Computed values

1. Co3Sn2S2 [R-3m], neutral Co-on-Sn antisite (6-fold site), 28-atom cell: PBE (remark: doubtful: the moment doesn't fit the electron count, so bands are partly filled on this k-mesh) total magnetic moment per cell 4.428 μ_B, maximum atom-resolved spin moment 2.152 μ_B
2. Ge3N4 [I-43d], Al substituting for Ge, 1 in 12: LDA total magnetic moment per cell 1 μ_B, maximum atom-resolved spin moment 0.059 μ_B